Simulation summary

the (3 1 1) L12 Pt3V surface (7.0 Å film) was studied in DFT (PBEsol), where its E_vac − E_F equals 5.12 eV.
Manganese-site technetium (Tc(Mn)) in a sheet of CoMn2O6 (1 in 8) was studied in DFT (PBEsol), where its substitution energy E_sub equals 0.97 eV.
Within rev-vdW-DF2, a neutral Nb-on-Pt antisite in Nb4Pt (Fmmm) (35-atom cell, Nb-rich) (remark: doubtful: it includes the strain energy of another functional's geometry) is found to have a formation energy E_f of -0.05 eV.
Aluminum-site silicon (Si(Al)) (12-fold site) in tetragonal Al3Co3Ti2 (P4mm, no. 99) (1 in 12) was studied in DFT-LDA (remark: doubtful: it includes the strain energy of another functional's geometry), where its substitution energy E_sub equals -0.30 eV.
Magnesium-site calcium (Ca(Mg)) in tetragonal GaMgBa (P4/nmm, no. 129) (1 in 8) was studied in vdW-DF (remark: doubtful: it includes the strain energy of another functional's geometry), where its substitution energy E_sub equals 0.11 eV.
A freestanding sheet of tetragonal MoFeO4Cl (P4/nmm, no. 129) (1 layer) was studied in HSE06 hybrid DFT (remark: not the ground state), where its largest single-site spin moment (m_max) equals 4.135 μB.
Within r2SCAN meta-GGA, Cd substituting for Ag in BaAg2SiSe4 (I-42m) (12.5% Cd) is found to have a unit-cell edge length a of 7.157 Å, a c-axis lattice parameter of 8.311 Å, an average nearest-neighbor distance at the 4-coordinate dopant site of 2.791 Å and a volume change per atom of 1.202 %.
When undoped ZnO (phase not stated) is measured, the band gap is 3.37 eV (bulk literature value). Zinc-site arsenic (As(Zn)) in rock-salt ZnO (1 in 16) was studied in HSE06 hybrid DFT, where its calculated widest DOS gap near the Fermi level E_F equals 1.777 eV and its calculated HOMO-LUMO gap equals 0.000 eV.
monoclinic Sb6Se2Te7 (Cm, no. 8) was studied in mTASK, where its calculated band gap equals 0.58 eV.
the (0 1 0) orthorhombic Cu2SiS3 surface (Imm2, no. 44) (10.8 Å film) was studied in DFT (PBEsol), where its conduction band minimum below the vacuum level equals 4.37 eV.
Tin-site gallium (Ga(Sn)) (site 1 of 2) in tetragonal Sn2ZnMgAs4 (I-4, no. 82) (1 in 10) was studied in HSE06 hybrid DFT, where its substitution energy E_sub equals 0.30 eV.
Yttrium-site titanium (Ti(Y)) (site 2 of 2) in monoclinic ScY2La3O9 (Cm, no. 8) (1 in 4) was studied in B3LYP, where its calculated widest DOS gap near the Fermi level E_F equals 2.863 eV, its total spin moment per cell equals 1 μB and its largest single-site spin moment (m_max) equals 0.662 μB.
A neutral missing sulfur atom (v(S)) (site 1 of 4) in monoclinic Zn7S4Se3 (Cm, no. 8) (28-atom cell, from the pure elements) was studied in PET-OMat-S (machine-learned potential), where its formation energy E_f equals 3.52 eV.
Iron-site scandium (Sc(Fe)) in L12 Pt3Fe (1 in 8) was studied in r2SCAN+rVV10 (remark: not the ground state; doubtful: it includes the strain energy of another functional's geometry), where its substitution energy E_sub equals -3.28 eV.
Within DFT (PBEsol), Ag3Pd5 (Imm2) is found to have a D(E) averaged from about 0.4 eV below to about 0.4 eV above E_F of 0.950 states/eV per atom and an alloy formation energy referenced to the P63/mmc phases of silver and palladium of -30.45 meV/atom.
Within HSE12, the (110) surface of Ti2WAl (Fm-3m) (6.7 Å film) (remark: doubtful: it includes the strain energy of another functional's geometry) is found to have a surface formation energy of 2.49 J/m^2.